| compound | symmetry | system | functional | remark | result |
|---|---|---|---|---|---|
| (110)-oriented MoIr$_{3}$Al$_{2}$ surface | P4/mmm, No. 123 | 4.1 Å thin film | HSE06 | doubtful | electronic density of states near the Fermi level (within about 0.2 eV) 0.617 states/eV per atom |
| Y$_{2}$CuGa | - | film, in (110) orientation,, around 7 Å in thickness | PBEsol | - | electronic density of states near the Fermi level (within about 0.2 eV) 0.737 states/eV per atom |
| HfV$_{2}$Ga$_{4}$ | I4/mmm, No. 139 | - | r²SCAN | - | electronic density of states near the Fermi level (within about 0.2 eV) 0.337 states/eV per atom |
| (110)-oriented Sc$_{5}$AuAl$_{4}$ surface | P4/mmm, No. 123 | 7.1 Å thin film | HSEsol | - | electronic density of states near the Fermi level (within about 0.2 eV) 0.613 states/eV per atom |
| (110)-oriented Ti$_{4}$Ru$_{5}$Sn surface | P4/mmm, No. 123 | 6.5 Å thin film | HISS | - | electronic density of states near the Fermi level (within about 0.2 eV) 0.415 states/eV per atom |
| (001)-oriented NiCu surface | C2/m, No. 12 | 17.0 Å thin film | PBEsol | doubtful | electronic density of states near the Fermi level (within about 0.2 eV) 1.225 states/eV per atom; DOS spin polarization near E$_{F}$ -38.93 % |
| (110)-oriented Ir$_{2}$ZnGa surface | P4/mmm, No. 123 | 10.6 Å thin film | r2SCAN+SOC | doubtful | electronic density of states near the Fermi level (within about 0.2 eV) 0.533 states/eV per atom |
| CaSn2 | R-3m | (11-20) surface, 11.1 Å film | r²SCAN | - | electronic density of states near the Fermi level (within about 0.2 eV) 0.661 states/eV per atom |